DFT-HSE06 predicts that a nearest-neighbor v<sub>Si</sub>–Ge<sub>Si</sub> pair in β-Si<sub>3</sub>N<sub>4</sub> (in its lowest form at each charge) (remark: the supercell may bias an open shell's anisotropy; not checked against measurements) has a variation in defect formation energy with Fermi level at the top of the valence band, charge state -1, isotropic volume change of -1.5% of 45 meV, a variation in defect formation energy with Fermi level at the top of the valence band, charge state -1, isotropic volume change of +1.5% of -66 meV, a ΔE<sub>form</sub> (+2% biaxial strain, (001) plane, q = -1, E<sub>F</sub> at VBM) of -108 meV, a formation energy at -1% strain under [100] uniaxial stress relative to the unstrained crystal, charge state -1, energetically most favourable orientation, Fermi level at the valence band maximum of -109 meV and a formation energy at +1% strain under [100] uniaxial stress relative to the unstrained crystal, charge state -1, energetically most favourable orientation, Fermi level at the valence band maximum of -63 meV.